| compound | space group | theory | remark | formation energy [eV/atom] |
|---|---|---|---|---|
| Sc₃AuZn₃Si₂ | P6̄2m | DFT (PBEsol) | - | -0.7 |
| KHgInBr6 | P312 | DFT (r2SCAN) | - | -1.2 |
| LaMgPtGe₂ | I4̄m2 | optB88-vdW | - | -0.8 |
| Au₂PdIn | I4̄m2 | BLYP | doubtful: it includes the strain energy of another functional's geometry | -0.1 |
| SnSi₃CGe₃ | Pm | hybrid DFT (HSE06) | - | 0.4 |
| NbRuNiAl | I4̄m2 | DFT (PBEsol) | - | -0.4 |
| Si₅Ge₃ | Cm | DFT (r2SCAN) | - | 0.0 |
| SrBi₂O₄ | R3̄m | rVV10 | - | -1.8 |
| GeSiO₄ | Cmmm | DFT (PBEsol) | - | -2.3 |
| YGaF₆ | Fm3̄m | r²SCAN+D3(BJ)-ATM | - | -3.7 |
| BaAg₃Si | R3m | hybrid DFT (HSE06) | - | -0.2 |
| MgAl2HfO6 | R3 | hybrid DFT (HSE06) | - | -3.2 |
| PbSi7C8 | P-4m2 | PET-OMAD-S+D3(BJ) (machine-learned potential) | - | 0.0 |
| RbScZnBr₆ | P312 | MACE-MPA-0 (machine-learned potential) | - | -1.6 |
| CrVO4-type InPO₄ | - | hybrid DFT (HSE06) | - | -2.1 |
| LaAuGaAl₂ | Imm2 | DFT (PBEsol) | - | -0.7 |